Q: What does r2SCAN+rVV10 give for cerussite (lead carbonate)?
A: The net spin moment is 0.00 μ_B/atom.

Q: What does r2SCAN+rVV10 give for Hg2CdSeS2 (Cmc21)?
A: The mean atomic volume is 26.5 A^3/atom.